According to r2SCAN, an O interstitial defect in W2C (P-31m) (most favorable position, O surrounded by 4 W and 3 C atoms) has a Bader charge of O of -1.21 e and a Bader volume of O of 8.5 Å³.
According to r2SCAN on r2SCAN+rVV10 geometries, a surface O atom (bonded to H and 2 Al, and to In of the adsorbate; donating 2 H bonds to O; 0.2 Å above the adsorbate-free surface's top heavy atom) beside intact adsorbed In(acac)3 on hydroxylated α-Al2O3(0001) surface with 15.3 bridging OH groups per nm² (adsorbate coverage of 0.73 per nm²) has a Bader charge of O (ground state) of -1.45 e and a Bader charge of O (with the core hole, counting its charge) of -1.09 e.
At the r2SCAN level, Nb at the Hf position neighboring Sc at the Hf position in monoclinic HfO2 (P21/c) (in the q = 0 charge state) shows a Bader charge of O (one atom 0.6 Å from the defect's centre) of -1.19 e, a Bader charge of O (one atom 2.3 Å from the defect's centre) of -1.26 e, a Bader charge of O (one atom 2.4 Å from the defect's centre, the lower in value of 2 sorts there) of -1.35 e, a Bader charge of O (one atom 2.4 Å from the defect's centre, the higher in value of 2 sorts there) of -1.24 e, a Bader charge of O (one atom 2.8 Å from the defect's centre) of -1.29 e and a Bader charge of O (mean over 2 atoms 2.9 Å from the defect's centre) of -1.31 e.
According to r2SCAN, Hf at the Al position neighboring Mg at the Al position in rhombohedral LaAlO3 (R-3c) (in the q = 0 charge state) has a Bader charge of O (one atom 0.4 Å from the defect's centre) of -1.39 e, a Bader charge of O (mean over 4 atoms 2.6 Å from the defect's centre) of -1.48 e, a Bader charge of O (mean over 2 atoms 2.9 Å from the defect's centre) of -1.51 e, a Bader charge of O (mean over 2 atoms 3.0 Å from the defect's centre) of -1.46 e, a Bader charge of O (one atom 3.9 Å from the defect's centre, the lower in value of 2 sorts there) of -1.51 e and a Bader charge of O (one atom 3.9 Å from the defect's centre, the higher in value of 2 sorts there) of -1.45 e.
At the r2SCAN level, Si on the Hf site neighboring a H interstitial defect in zircon-type HfSiO4 (in the q = +1 charge state) shows a Bader charge of O (one atom 3.4 Å from the defect's centre) of -1.49 e, a Bader charge of Si (one atom 3.8 Å from the defect's centre) of 3.19 e and a Bader charge of O (one atom 3.9 Å from the defect's centre) of -1.48 e.
At the r2SCAN level, N at the O position neighboring Ta at the Hf position in HfZrO4 (Pc) (polar orthorhombic phase, alternating Hf/Zr (001) layers, charge state +2, O site coordinated by 2 Hf (2.04–2.13 Å) and 1 Zr (2.17 Å)) shows a Bader charge of O (one atom 3.6 Å from the defect's centre) of -1.32 e, a Bader charge of O (one atom 3.7 Å from the defect's centre) of -1.32 e and a Bader charge of O (one atom 4.2 Å from the defect's centre) of -1.35 e.
At the r2SCAN level, F on O's site next to Mg on Ga's site in beta-Ga2O3 (C2/m) (charge 0, on the O site with 3 Ga at 1.84 to 1.94 Å and the Ga site with 6 O at 1.94 to 2.07 Å) shows a Bader charge of O (mean over 2 atoms 2.2 Å from the defect's centre) of -1.34 e, a Bader charge of O (one atom 2.3 Å from the defect's centre) of -1.35 e, a Bader charge of O (one atom 2.4 Å from the defect's centre) of -1.35 e, a Bader charge of Ga (one atom 2.5 Å from the defect's centre) of 2.00 e, a Bader charge of Ga (one atom 2.6 Å from the defect's centre) of 1.94 e and a Bader charge of O (one atom 3.0 Å from the defect's centre) of -1.29 e.
According to r2SCAN, F at the O position neighboring Mg at the Ti position in rutile TiO2 (charge -1, atom: O with 2 Ti at 1.85 to 1.89 Å and 1 Mg at 2.04 Å, 2.0 Å from the defect) has a Bader charge of O (ground state) of -1.18 e and a change in the Bader charge of O (from the perfect crystal) of -0.01 e.
At the r2SCAN on r2SCAN+rVV10 geometries level, an O atom (bonded to C; one of 2 alike) of intact adsorbed CoCp(CO)2 on clean (110)-oriented GaAs surface (adsorbate coverage of 0.74 per nm²) shows a Bader charge of O (ground state) of -1.16 e.
According to r2SCAN on r2SCAN+rVV10 geometries, a surface O atom (bonded to 3 Zn, and to Zr of the adsorbate; 0.1 Å below the adsorbate-free surface's top heavy atom) beside the adsorbed product of the step Zr(NMe2)4 → Zr(NMe2)3* + NMe2* on bare wurtzite ZnO(10-10) (coverage 0.75 per nm²) (remark: the product may have lower forms) has a Bader charge of O (ground state) of -1.29 e and a Bader charge of O (with the core hole, counting its charge) of -0.82 e.
According to r2SCAN, O on N's site next to Sc on Ga's site in wurtzite GaN (P63mc) (charge +1, atom: O with 3 Ga at 2.01 to 2.03 Å and 1 Sc at 2.08 Å, part of the defect) has a Bader charge of O (ground state) of -1.35 e.
At the r2SCAN on r2SCAN+rVV10 geometries level, a surface O atom (bonded to H and In, and to Mg of the adsorbate; 0.7 Å above the adsorbate-free surface's top heavy atom) beside the adsorbed product of the step O-H* + MgCp2 → O-Mg(C5H5)* + CpH on hydroxylated (111)-oriented slab of bixbyite In2O3 with 3.4 bridged OH groups per nm² (adsorbate coverage of 0.56 per nm²) (remark: the product may have lower forms) shows a Bader charge of O (ground state) of -1.39 e and a Bader charge of O (with the core hole, counting its charge) of -0.83 e.
At the r2SCAN on r2SCAN+rVV10 geometries level, a surface O atom (bonded to H and Si, and to Al of the adsorbate; 0.2 Å above the adsorbate-free surface's top heavy atom) beside intact adsorbed Al(tBu)3 on SiO2(101) (α-cristobalite, single SiOH: 4.9 nm⁻²) (adsorbate coverage of 0.61 per nm²) shows a Bader charge of O (ground state) of -1.54 e and a Bader charge of O (with the core hole, counting its charge) of -0.94 e.
According to r2SCAN on r2SCAN+rVV10 geometries, an O atom (in HO3Ru; bonded to Ru, and to Ge of the surface) of reacted RuO4 (split into GeHO3Ru (with GeH from the slab, on Ge) and O (on Ge)) on hydrogen-passivated Ge(100)-2×1 surface with a single H on every dimer atom (adsorbate coverage of 0.78 per nm²) (remark: other products may be lower; less sure, as electrons probably drifted into a level that the hole pulls down) has a Bader charge of O (with the core hole, counting its charge) of -0.69 e and an adsorbate's gain of Bader electrons with the core hole (which overstates the charge transfer) of 0.70.
At the r2SCAN level, Si at the La position neighboring Sr at the La position in A-La2O3 (charge -2, atom: O with 1 Si at 1.71 Å, 2 La at 2.50 to 2.57 Å and 1 Sr at 2.75 Å, 1.7 Å from the defect) shows a Bader charge of O (ground state) of -1.56 e and a change in the Bader charge of O (from the perfect crystal) of -0.20 e.
According to r2SCAN on r2SCAN+rVV10 geometries, an O atom (in C3HCoNO4; bonded to N, and to Si of the surface) of reacted Co(CO)3(NO) (turned into C3HCoNO4 (with H from the slab, on Si)) on Si(100)(2×1) with 0.5 ML OH and 0.5 ML H paired on each dimer, with OH confined to one side of the row (adsorbate coverage of 0.85 per nm²) (remark: the surface is metastable, as it has a lower form; other products may be lower; less sure, as electrons probably drifted into a level that the hole pulls down) has a Bader charge of O (with the core hole, counting its charge) of -0.59 e and an adsorbate's gain of Bader electrons with the core hole (which overstates the charge transfer) of 0.29.